Computed values

When an ordered monolayer of the thiol C7H8S (R-SH → RS* + H*, R = benzyl, H* on a surface anion) on bare ZnO(10-10) in the wurtzite structure (surface density 2.39 molecules per nm², 2 in each cell) is calculated with rev-vdW-DF2, the number of adsorbate–surface bonds averaged over the molecules is 2 per molecule and the average adsorbate–substrate bond length d(S–Zn) is 2.41 Å.
When an ordered monolayer of the carboxylic acid C3H6O2 (R-COOH → RCOO* + ½ H2, R = ethyl) on bare Ir(111) (4.49 molecules per nm², 2 per cell) is calculated with rev-vdW-DF2, the number of adsorbate–surface bonds averaged over the molecules is 2 per molecule and the average adsorbate–substrate bond length d(O–Ir) is 2.11 Å.
When an ordered monolayer of C6H6O (R-OH → RO* + H*, R = phenyl, H* on a surface anion) on clean rutile GeO2(110) (surface density 2.8 molecules per nm², 1 in each cell) is calculated with rev-vdW-DF2 (remark: sensitive to the slab's thickness), the number of adsorbate–surface bonds averaged over the molecules is 1 per molecule and the distance from the adsorbed molecule's O to the surface Ge it is bonded to is 1.88 Å.